Zn5Ca (P6/mmm, no. 191) by DFT-r2SCAN -> interband ε2 (0.5 eV) 95, interband ε2 (0.75 eV) 38, interband ε2 (1 eV) 14, interband ε2 (1.25 eV) 13, interband ε2 (1.5 eV) 14, interband ε2 (2 eV) 27
La2PdPt3In2 (P3m1) by DFT-r2SCAN -> plasma frequency 4.39 eV, rms Fermi velocity 5.89 ×10⁵ m/s, resistivity times mean free path 16.4 ×10⁻¹⁶ Ω m², lowest plasma frequency 3.17 eV, highest plasma frequency 4.89 eV, resistivity times mean free path along best axis 13.5 ×10⁻¹⁶ Ω m²
BiSn2Pt3 (Cmcm, no. 63) by DFT-r2SCAN -> formation energy -0.48 eV per atom
Ir3Co3Cr2 (Pm, no. 6) by DFT-r2SCAN -> mean Bader basin volume (Cr) 9.3 Å³, mean Bader basin volume (Co) 10.7 Å³, mean Bader basin volume (Ir) 17.0 Å³
Ni15SnGe4 (P4/mmm) by DFT-r2SCAN -> field gradient Vzz (Sn) 2.19 ×10²¹ V/m², field gradient's asymmetry (Sn) 0.00
Sc4Rh2PdAg (R-3m) by DFT-r2SCAN -> absorption of a small sphere in water (400 to 700 nm) 25 μm²/μm³, absorption of a small sphere in water (700 to 1350 nm) 7.3 μm²/μm³
TaTiCAs (P-3m1, no. 164) by DFT-r2SCAN -> field gradient Vzz (Ti) 0.56 ×10²¹ V/m², field gradient's asymmetry (Ti) 0.00, quadrupole coupling size (Ti) 3.34 MHz, highest NQR line (Ti) 0.715 MHz, field gradient Vzz (Ta) -2.37 ×10²¹ V/m², field gradient's asymmetry (Ta) 0.00
Al5Ir4Nb (P4/mmm, no. 123) by DFT-r2SCAN -> field gradient Vzz (Nb) 7.09 ×10²¹ V/m², field gradient's asymmetry (Nb) 0.00, quadrupole coupling size (Nb) 54.9 MHz, highest NQR line (Nb) 9.14 MHz